First-principles data

* P2* on Si-terminated PtSi(011) (setting with b < a < c): rev-vdW-DF2 net charge of the adsorbed species by Bader analysis -0.82 e, Δφ on adsorption at 1.58 nm² per adsorbate -0.02 eV, upper end of the adsorbate's harmonic vibrational spectrum 380 cm-1